Simulation summary

| Formula | Space group | Method | Result |
|---|---|---|---|
| TaUPbS6 | P-31c | r²SCAN+rVV10 | energy separation to the next valence band of the same spin 0.40 eV |
| Al13Mn4Si4 | F-43m | r2SCAN | imaginary part of the interband dielectric function at 3 eV 25; imaginary part of the interband dielectric function at 5 eV 11 |
| Mn2Mg3Si4O14 | C2/c | r²SCAN+U | enthalpy of formation -2.83 eV/atom |
| CaAlAs | Cmcm | r2SCAN | imaginary part of the interband dielectric function at 3 eV 13; imaginary part of the interband dielectric function at 5 eV 9.1 |
| PbAlIrO6 | P-31c | r2SCAN | net magnetization 0.00 μ_B/atom |
| BeI2O6 | C2/c | r²SCAN+rVV10 | electron effective mass m_e* at 3° from c 0.79 m0; electron mass in a direction 3° away from the perpendicular to the b–c plane 3.7 m0; electron effective mass along b 8.2 m0 |
| NpCsBS4 | P2_1/m | r2SCAN | occupation n_3p per S atom 4.5; centroid of the occupied S 3p PDOS (E_VBM = 0) -2.40 eV |
| C14H12F2MgO6 | P2_1/c | r²SCAN+rVV10 | occupation n_2p per F atom 5.3; centroid of the occupied F 2p PDOS (E_VBM = 0) -5.46 eV |
| ordered W0.75Mo0.25Mn2 | P3m1 | r2SCAN | saturation magnetization 0.043 T; spin polarization ratio at the Fermi level 7 % |
| ZrMnTlTe3 | Cmcm | r²SCAN+rVV10 | occupied Zr 4d band center relative to the Fermi level -2.72 eV; occupation n_5s per Te atom 1.8; occupied Te 5s band center relative to the Fermi level -11.67 eV; occupation n_5p per Te atom 4.5; occupied Te 5p band center relative to the Fermi level -3.19 eV |
| GaCa4P | P4/mmm | r2SCAN | K_0 36 GPa |
| K2NaUBr8 | P2/m | r²SCAN+U shifted to the HSE06 gap | zero-frequency electronic refractive index 1.77; optical dielectric constant 3.15; n at 589 nm 1.80; static electronic birefringence 0.062; birefringence at 589 nm 0.252; direct absorption onset at α = 1 μm⁻¹ 1.77 eV |